r²SCAN+D3(BJ)-ATM run on rhombohedral Cd₄Hg₃S₆Se (space group R3m), neutral Se_S center (site 1 of 6), pure-element reservoirs, 42-atom supercell finished: energy of formation = 0.23 eV
PBEsol run on Mg2NbRh4In (space group P4/mmm), Ge substituting for In, 1 in 4 finished: density of electronic states g(E) within roughly 0.4 eV on either side of the Fermi level = 0.399 states/eV per atom
r2SCAN run on Mg2TeS5 (space group C2/c) finished: calculated electronic band gap = 0.00 eV
r²SCAN+rVV10 run on tetragonal Sr₄PbSe₅ (1 0 0) surface (space group I4/m), 19.6-Å-thick slab finished: conduction band minimum below the vacuum level = 2.21 eV
PBEsol run on FeCu4Se3S (space group Cm) finished: volume per atom = 18.0 Å³/atom
PBEsol run on tetragonal Mn₂CoNi (space group I4̄m2), Fe_Mn center (site 1 of 2), substituted fraction x = 1/16 (remark: doubtful) finished: lattice parameter a = 3.479 angstrom, unit-cell parameter c = 7.074 angstrom, mean distance between the dopant and its 12 nearest neighbours = 2.467 angstrom, volumetric strain based on volume per atom = -0.112 %
r2SCAN run on Mg2Hf2Pt3 (space group R3m), Pb substituting for Mg (13-fold site), 1 in 8 finished: density of electronic states g(E) within roughly 0.4 eV on either side of the Fermi level = 0.375 states/eV per atom
PET-OMat-S (machine-learned potential) run on WC-type molybdenum mononitride, Na_Mo center, substituted fraction x = 1/27 finished: ΔE_sub = -0.41 eV
HSE06 run on tetragonal Y₄Rh (space group I4̄2d), Pd_Rh center, substituted fraction x = 1/6 (remark: doubtful: the cells may be in different spin or electronic states, so their differences needn't come from the stated change) finished: spin polarisation near the Fermi level = 3.86 %, cell spin magnetic moment = 2.455 Bohr magnetons
BEEF-vdW run on tetragonal Ag₂CuSbSe₄ (space group I4̄2m), Li_Ag center, substituted fraction x = 1/8 finished: density of electronic states g(E) within roughly 0.4 eV on either side of the Fermi level = 0.398 states/eV per atom
HSE06 run on orthorhombic YTaN₂O (1 0 0) surface (space group Pnma), 8.5-Å-thick slab finished: ⟨d_NN⟩ = 2.021 angstrom, film thickness measured between the outermost atomic centers = 7.570 angstrom, shortest nearest-neighbor distance = 1.858 angstrom
r²SCAN+D3(BJ) run on tetragonal strontium hafnate, vanadium on the Sr site, substituted fraction x = 1/8 finished: cell spin magnetic moment = 3 Bohr magnetons, maximum local spin moment = 2.446 Bohr magnetons
r²SCAN+D3(BJ) run on BiSb3S3Te3 (space group Pm), sheet, 2 layers (remark: doubtful) finished: conduction band minimum below the vacuum level = 4.45 eV
PBEsol run on monoclinic Cd₈Se₅Te₃ (space group Pm), neutral Te_Se center (site 2 of 5), pure-element reservoirs, 32-atom supercell finished: energy of formation = 0.39 eV
mBEEF run on BaMgY2O5 (space group Immm), (100) surface, 5.6 Å film finished: calculated smallest direct gap = 2.293 eV
PBEsol run on Ta2RuAl3 (space group P63/mmc), (10-10) surface, 8.8 Å film finished: surface energy σ = 2.01 J/m²